First-principles data

Measurements on Bi2O3 (α, monoclinic, P21/c) find a band gap of 2.8 eV. When Bi<sub>2</sub>O<sub>3</sub> [R-3c] is calculated with HSE03, the theoretical band gap is 3.00 eV. When TaWS<sub>2</sub>Se<sub>2</sub> [P3m1] (ε<sub>biax</sub> = +1.5% in the (0001) plane) is calculated with r²SCAN+rVV10 (remark: doubtful: the average over energy may be far from the value at the Fermi level itself, and can even change the other way), the density of states within about 0.2 eV of the Fermi level is 0.427 states/eV per atom. In experiments on ZrO2 (tetragonal, P42/nmc), the smallest direct gap is 5.87 eV (film, nanostructure, 5 nm layers in Al2O3 nanolaminate, Al2O3 absorption subtracted, optical transmission and reflection). When t-ZrO<sub>2</sub> (ε<sub>biax</sub> = -1.5% in the (001) plane) is calculated with PBE0@PBE, the theoretical smallest direct gap is 6.972 eV. We ran PET-OMAD-S (machine-learned potential) on Ta2NbSi6 [C222] and found that its formation energy is -0.61 eV/atom.